Simulation summary

r2SCAN gives Bi2MgO4 in P42/mbc an electron DOS mass mde of 2.5 m_e, a NC (300 K) of 9.9e+19 cm⁻³, an energy difference between the first and second conduction bands of 0.00 eV, an effective mass of holes of 2.1 m_e, a hole DOS mass mdh of 4.6 m_e and a hole effective density of states (Nv) at 300 K of 2.5e+20 cm⁻³.
r2SCAN gives YPt₃Si in I4mm, No. 107 a spectral reflectance R(λ) at 450 nm of 55 %, a spectral reflectance R(λ) at 550 nm of 52 %, a spectral reflectance R(λ) at 633 nm of 55 % and a spectral reflectance R(λ) at 650 nm of 56 %.
r2SCAN predicts that CdBeS₂ in Pna2₁, No. 33 has a Pugh's ratio B/G of 2.21, a speed of longitudinal sound waves of 5.51 km/s, a vt of 2.93 km/s, a Debye velocity of 3.27 km/s, a Debye temperature of 364 K and a minimal lattice thermal conductivity (k_min) of 0.88 W m-1 K-1.
r2SCAN+rVV10 gives Sr₂GaGeTe₅ in Cmc2₁, No. 36 a Sr 4d projected DOS at the Fermi level (states/eV per Sr atom) of 0.075, a Ga 4s projected DOS at the Fermi level (states/eV per Ga atom) of 0.039, a Ga 4p projected DOS at the Fermi level (states/eV per Ga atom) of 0.069, a Ge 4s projected DOS at the Fermi level (states/eV per Ge atom) of 0.39, a Ge 4p projected DOS at the Fermi level (states/eV per Ge atom) of 0.15 and a Te 5s projected DOS at the Fermi level (states/eV per Te atom) of 0.008.